slab model of the orthorhombic Pca21 ZrO₂ (110) surface (free-standing, 8 cation layers), polar c axis, 3 O replaced with F (2 F per O) on each face of a 37 Å² surface cell
functional: PBEsol on r2SCAN+rVV10 geometries
remark: not checked against measurements; it may have no barrier to the lower form; only metastable
specific surface energy (mean of both faces, relative to the crystal and free HF and H2O at 0 K): -0.92 J/m2
excess energy over the bulk monoclinic (P21/c) polymorph and free HF and H₂O molecules at 0 K: -215.6 meV per cation
size of the vacuum-level shift from one face to the other: 0.00 eV

a free-standing (010) film of 8 cation layers cut from polar orthorhombic (Pca21) Hf0.5Zr0.5O2, polar axis c, Hf and Zr in alternate planes, with 2 H2O taken up on each face per 27 Å² cell
functional: one-shot HSE06 on r2SCAN+rVV10 orbitals and geometries
remark: the same calculation in r2SCAN+rVV10 missed its lab check
specific surface energy (mean of both faces, relative to the crystal and free H2O at 0 K): -0.06 J/m2
ΔE per adsorbed H₂O with respect to the clean film (negative when adsorption is favored): -1.569 eV

Co (P63/mmc), (10-11) surface, unreconstructed, terrace ending in a close pair of planes
functional: PBEsol
remark: not checked against measurements
specific surface energy: 2.85 J/m2
measured: Co (phase not stated): mean surface energy = 2.282 J/m² (high temperature, printed temperature unit doubtful)

slab model of the orthorhombic Pca21 HfO₂ (010) surface (free-standing, 6 cation layers), uncapped clean surfaces, c-axis polar
functional: r2SCAN on r2SCAN+rVV10 geometries
remark: not checked against measurements; it may have no barrier to the lower form; only metastable
specific surface energy (mean of both faces): 2.08 J/m2
energy with respect to the bulk monoclinic (P21/c) phase: 631.3 meV per cation
size of the vacuum-level shift from one face to the other: 0.00 eV

TiN (Fm-3m), (153) surface, unreconstructed, vicinal to Ti-ended (111), second lowest-energy edge termination in PBEsol at midway chemical potentials, whose least coordinated atom is Ti with 2 neighbours, stoichiometric
functional: PBEsol
remark: not checked against measurements
specific surface energy (chemical potentials midway between the pure elements' limits): 3.80 J/m2

8-cation-layer free-standing (100) slab of NaCl-type GaN (Fm-3m), 2×2 lateral supercell (A = 36 Å²), top and bottom surfaces each carrying 3 H₂O
functional: LDA on r2SCAN+rVV10 geometries
remark: the same calculation in r2SCAN+rVV10 missed its lab check; it may have no barrier to the lower form; only metastable
specific surface energy (mean of both faces, relative to the crystal and free H2O at 0 K): -1.43 J/m2
ΔE per adsorbed H₂O with respect to the clean film (negative when adsorption is favored): -1.988 eV

self-supporting (110)-cut sheet of tetragonal anatase (I41/amd) TiO₂ made up of 12 layers of cations, each surface carrying 3 added H₂O per 25 Å²
functional: r2SCAN on r2SCAN+rVV10 geometries
remark: the same calculation in r2SCAN+rVV10 missed its lab check
specific surface energy (mean of both faces, relative to the crystal and free H2O at 0 K): -0.71 J/m2
ΔE per adsorbed H₂O with respect to the clean film (negative when adsorption is favored): -1.081 eV

a free-standing (0001) film of 6 cation layers cut from wurtzite (P63mc) ZnO, 2×2 cell, with 1 × (O²⁻ added on the positive face and O²⁻ taken off on the negative face) per 36 Å² cell
functional: PBEsol on r2SCAN+rVV10 geometries
remark: not checked against measurements; unsure, as the film's gap is nearly or fully closed in r2SCAN+rVV10
specific surface energy (mean of both faces): 1.45 J/m2
energy referenced to the bulk hexagonal wurtzite (P63mc) crystal: 272.7 meV per cation
ΔE_vac (P+ surface minus P− surface): -0.04 eV